{"compound": "vacancy-ordered double perovskite K₂TiCl₆", "space_group": "Fm3̄m", "method": "r2SCAN+rVV10", "magnetic moment [μB per atom]": 0.0}
{"compound": "Na2TiS3", "space_group": "C2/m", "method": "rev-vdW-DF2", "magnetic moment [μB per atom]": 0.0}
{"compound": "YbAuIn₄", "space_group": "Cmcm", "method": "r2SCAN meta-GGA", "magnetic moment [μB per atom]": 0.0}
{"compound": "Pd5InP", "space_group": "P4/mmm", "method": "r2SCAN meta-GGA", "magnetic moment [μB per atom]": 0.0}
{"compound": "TlPO₄", "space_group": "Cmcm", "method": "r2SCAN+rVV10", "magnetic moment [μB per atom]": 0.0}
{"compound": "Mg2PtZnIn2", "space_group": "F222", "method": "DFT (PBE)", "magnetic moment [μB per atom]": 0.0}
{"compound": "Mg₄Ag₅Cd", "space_group": "P4/mmm", "method": "r2SCAN meta-GGA", "magnetic moment [μB per atom]": 0.0}
{"compound": "BaMgTaN₃", "space_group": "I4mm", "method": "r2SCAN meta-GGA", "magnetic moment [μB per atom]": 0.0}
{"compound": "GdRe₂Si₂", "space_group": "I4/mmm", "method": "r2SCAN meta-GGA", "magnetic moment [μB per atom]": 1.4}
{"compound": "NaCuFe2Se3S", "space_group": "Cm", "method": "r2SCAN meta-GGA", "magnetic moment [μB per atom]": 0.0}
{"compound": "Li₂CuF₄", "space_group": "C2/c", "method": "r2SCAN meta-GGA", "magnetic moment [μB per atom]": 0.0}
{"compound": "BaGa2GeS6", "space_group": "P1", "method": "r2SCAN+rVV10", "magnetic moment [μB per atom]": 0.0}
{"compound": "MnBe3", "space_group": "P63/mmc", "method": "r2SCAN meta-GGA", "magnetic moment [μB per atom]": 0.6}
{"compound": "SrMoO4", "space_group": "I41/amd", "method": "r2SCAN meta-GGA", "magnetic moment [μB per atom]": 0.0}
{"compound": "MnGeTe₃", "space_group": "R3m", "method": "r2SCAN+rVV10", "magnetic moment [μB per atom]": 0.7}
{"compound": "MnTe", "space_group": "Pnma", "method": "r2SCAN+rVV10", "magnetic moment [μB per atom]": 0.0}
{"compound": "RaBaPo₂", "space_group": "Fd3̄m", "method": "r2SCAN meta-GGA", "magnetic moment [μB per atom]": 0.0}
{"compound": "Bi₃SbO₇", "space_group": "P1̄", "method": "r2SCAN meta-GGA", "magnetic moment [μB per atom]": 0.0}
{"compound": "Li₂S", "space_group": "P6̄2m", "method": "r2SCAN+rVV10", "magnetic moment [μB per atom]": 0.0}
{"compound": "Rb₅Au₃O₂", "space_group": "Pbam", "method": "r2SCAN+rVV10", "magnetic moment [μB per atom]": 0.0}
{"compound": "orthorhombic MnFeP", "space_group": "Pnma", "method": "r2SCAN meta-GGA", "magnetic moment [μB per atom]": 1.3}
{"compound": "VMo3O6", "space_group": "Pc", "method": "r2SCAN+U", "magnetic moment [μB per atom]": 0.1}
{"compound": "K₅Fe₃Cl₁₂", "space_group": "Fmm2", "method": "r2SCAN+U+rVV10", "magnetic moment [μB per atom]": 0.0}
{"compound": "KBa₂InS₄", "space_group": "Ama2", "method": "r2SCAN meta-GGA", "magnetic moment [μB per atom]": 0.0}